Calculated properties

r2SCAN meta-GGA gives a defect pair of magnesium on the hafnium site and yttrium on the hafnium site in monoclinic hafnium oxide (in its lowest form at each charge) (remark: the supercell may bias an open shell's anisotropy; not checked against measurements) a formation energy sensitivity to equibiaxial tensile strain in the (001) plane for the defect with charge 0, ∂E_form/∂ε of -104 meV/% and a slope of defect formation energy vs. axial tensile strain, uniaxial stress in the [100] direction, q = 0 of -82 meV/%.

r2SCAN meta-GGA predicts that a pair of substitutional Ti and S atoms on the Mo sublattice of molybdenum (Mo) (space group Im-3m, cubic) (108-site supercell, 2.47 Å apart, on lattice sites 2.73 Å apart, sharing no host neighbours) (remark: this method missed its lab check on indium's pairs in Cu and Ag) has a binding energy of the complex (positive if association is favoured) of -0.022 eV.

DD-PBE0 on HSE06 geometries predicts that interstitial Au in 4H-SiC (space group P63mc) (4H polytype, charge 0, spin 1/2, about C1 symmetry) (remark: this charge is never the stable one) has a spin population summed over all Au atoms of 0.01 electrons, a spin population summed over all C atoms of 0.39 electrons and a spin population summed over all Si atoms of 0.60 electrons.

PBEsol on r2SCAN geometries predicts that In on Au's site in AuAl2 (space group Fm-3m) (remark: not checked against measurements) has a defect formation energy of dissolved In, chemical potentials fixed by bulk In and bulk Au of 2.26 eV.

r2SCAN+rVV10 predicts that one H atom on free-standing graphene with one O_4V_2 centre (a divacancy whose 4 rim atoms are O) (remark: barely checked against measurements) has a binding energy Eb at the lowest-energy site (with respect to the isolated atom, positive for binding) of 2.19 eV, a deepest-site energy with respect to half a H2 molecule of 0.14 eV and a change in adsorption energy from the pristine sheet to the deepest site, negative if more strongly bound of -1.34 eV.

PBEsol on HSE06 geometries predicts that a defect pair of sulfur on the nitrogen site and zirconium on the aluminum site in wurtzite aluminum nitride (charge 0, spin 1, about C3v symmetry, nucleus: Zr with 4 N at 2.12 to 2.46 Å and 1 S at 2.43 Å, part of the defect and with the most spin) (remark: hardly checked against measurements for such a metal; much of the isotropic part may be the PAW potential's error; the isotropic part is numerically unsure by about 3 MHz; the orbital term is left out, and may be large; the isotropic part lacks core polarization) has a ⁹¹Zr isotropic hyperfine coupling constant of 52.7 MHz.

HSE06 on r2SCAN geometries predicts that an O atom (bonded to 3 In and 1 Ga; 3.32 Å from the defect) at an O vacancy with one H 2.1 Å away (charge -1; as H on metal; the missing O was bonded to 1 In and 2 Ga; the metals nearest to the vacant site are Ga at 1.4 Å, In at 1.7 Å, Ga at 2.5 Å, Ga at 3.4 Å and Ga at 3.4 Å) in amorphous In-Ga mixed oxide with a molar In-to-Ga ratio of 1:1 (remark: such values missed their lab check; a learned potential made the glass; the structure isn't a minimum in HSE06; metals trap two of the electrons, and in HSE06 such forms are almost never as stable as charge +1) has a C_Q (e²qQ/h) of ¹⁷O of -3.92 MHz.

PBEsol ΔSCF on r2SCAN+rVV10 geometries gives a surface Y atom (bonded to 6 O, and to O of the adsorbate; 1.2 Å below the adsorbate-free surface's top heavy atom) beside reacted MoO2Cl2 (split into ClMoO2 (on O and Y) and Cl (on Y)) on Y2O3(111) (bixbyite, hydroxylated, bridging OH: 3.1 nm⁻²) (coverage 0.52 per nm²) (remark: its lab check passed, but had no case like this; its calibration, in a metal, may not carry over; other products may be lower; less sure for a transition metal in a compound) an Y 3d5/2 binding energy (referenced to the vacuum level of the adsorbate-free surface, calibrated to one measured line) of 160.21 eV.

r2SCAN ΔSCF on r2SCAN+rVV10 geometries predicts that a surface N atom (bonded to 2 H and Si, and to Zr of the adsorbate; 0.2 Å above the adsorbate-free surface's top heavy atom) beside the adsorbed product of the step N-H* + Zr(NEtMe)4 → N-Zr(NEtMe)3* + HNEtMe on β-Si3N4(0001) with 6.0 NH2 and 6.0 NH per nm² (coverage 0.67 per nm²) (remark: its lab check passed, but had no case like this; the product may have lower forms) has a N 1s binding energy (referenced to the vacuum level of the adsorbate-free surface, calibrated to one measured line) of 402.50 eV, an EB(N 1s) − EB(substrate N 1s) of 2.08 eV, a N 1s CLS in the initial-state approximation, relative to the substrate peak of 1.39 eV and a final-state term of ΔEB(N 1s) relative to the substrate peak of 0.69 eV.

optB86b-vdW on r2SCAN geometries gives Sn solute in dinickel silicide (Ni2Si) (space group Pnma, orthorhombic) (rich limits set by the pure elements or spontaneous vacancies, ignoring other compounds) (remark: not checked against measurements; this route is in doubt) an equilibrium activation energy for diffusion by the interstitial mechanism, relative to its most stable site (Ni-rich limit) of 6.68 eV and an equilibrium activation energy for diffusion by the interstitial mechanism, relative to its most stable site (Si-rich limit) of 5.07 eV.

HSE06-D3(BJ)//r2SCAN+rVV10 gives a neutral Te atom on Si's site in Si(110):Cl (1.25 nm² cell) (remark: r2SCAN+rVV10 missed its lab check; includes the strain of a crowded layer; its electronic state is in doubt) a surface segregation energy, layer 6 to layer 1, with the Cl on the top-layer site desorbed as ½ Cl2 (negative if favorable) of -0.20 eV.

r2SCAN with half a core hole gives an O atom (neighbours Zn at 1.89 Å (which has 4 O), Zn at 1.98 Å (4 O), In at 2.04 Å (5 O)) in amorphous oxide with a metal composition of In:Ga:Zn = 1:3:2 (defect-free, quenched sample 8, 1 eV broadening, energy scale calibrated to ZnO's measured peak) (remark: not checked against measurements; a learned potential made the glass) a cross section at the 1st of 3 maxima in the O K-edge NEXAFS spectrum of 0.99 Mb, a cross section at the 2nd of 3 maxima in the O K-edge NEXAFS of 0.77 Mb and an O K-edge NEXAFS cross section at the 3rd of 3 maxima of 1.00 Mb.

r2SCAN+rVV10//rev-vdW-DF2 gives N2H4 adsorbed on Ru(0001) precovered with 1.3 chd per nm² (1.59 nm² cell, chd: 1,3-cyclohexadiene) (remark: the same calculation in rev-vdW-DF2 missed its lab check on clean surfaces; the search may have missed a lower arrangement of the layer) an adsorption energy E_ads (negative = bound) of -1.52 eV.

PBEsol on r2SCAN+rVV10 geometries predicts that (Al, Ta) co-doped BaZrO3 perovskite (1 Al and 1 Ta on Zr sites per 8 f.u.) (lowest arrangement found, stress-free, space group Pm-3m, pseudocubic axes a ≤ b ≤ c) (remark: not checked against measurements) has a ⟨Z*aa⟩ of O of -2.90 e, an average Born dynamical charge of O along b of -2.90 e and a site-averaged BEC of O along c of -2.90 e.

harmonic transition-state theory on r2SCAN+rVV10//rev-vdW-DF2 gives the reaction Ni(tmeda)Cl2* → Ni(tmeda)Cl* + Cl* on Ni/Si-terminated NiSi(111) precovered with 2.6 Si per nm² (1.54 nm² cell, tmeda: tetramethylethylenediamine) (remark: the same calculation in rev-vdW-DF2 missed its lab check on clean surfaces' barriers; an adsorbed state may be short-lived; the surface itself rearranges; may be too fast, as any rise to the separated fragments isn't counted; may be bound too weakly, as this method favours another spin; further bonds break past the saddle) a log10 k_fwd (s⁻¹) at 200 °C of 10.2, a log10 k_fwd (s⁻¹) at 300 °C of 10.5 and a log10 k_fwd (s⁻¹) at 400 °C of 10.8.

HSE06 hybrid DFT predicts that interstitial oxygen near the SiO2/Si(110) heterointerface (0.3 Å into the amorphous SiO2 from interface 1, bonded to 2 Si at charge 0) (remark: one site in one model; shallow levels aren't counted; the defect moves or rebonds away from this site) has an equilibrium charge state for any Fermi level position in the Si gap of 0.00 e.